CsPbCl3 (space group Pm-3m), on the lattice of CsHgCl3
functional: SCAN
B_0: 59 GPa
experiment: unstrained CsPbCl3 (cubic perovskite, Pm-3m): bulk modulus 20.5 GPa (single crystal, 323 K, adiabatic, Hill average from single-crystal elastic constants, ultrasonic pulse)

Zn2SSe (space group P-4m2)
functional: Stillinger-Weber (force field)
cell volume per atom: 21.5 Å³ per atom

SnSiO4 (space group F-43m, no. 216)
functional: HSE06@PBE
theoretical electronic band gap: 4.89 eV

W4Ti (space group I4/m, no. 87)
functional: PET-OMAD-S (machine-learned potential)
B_0: 248 GPa

Ti3NbNi2Al6 (space group P2/m)
functional: PBEsol
mass density: 4.891 g/cc
average nearest-neighbor distance ⟨d_NN⟩: 2.557 angstrom
a: 7.195 angstrom
b: 2.905 angstrom
lattice parameter c: 8.935 angstrom
∠(a, c) of the conventional cell: 110.3 °

Fe3Co2 (space group Fmmm, no. 69)
functional: PBEsol
remark: doubtful
DOS within ~0.2 eV of E_F: 1.178 states/eV per atom

Sn2S3Se (space group Pm, no. 6)
functional: PBE+D3(BJ)
theoretical minimum direct energy gap: 1.098 eV

Ti2V (space group P-6m2, no. 187)
functional: PW91
DOS within ~0.2 eV of E_F: 1.454 states/eV per atom
average Fermi velocity: 2.068 10⁵ m/s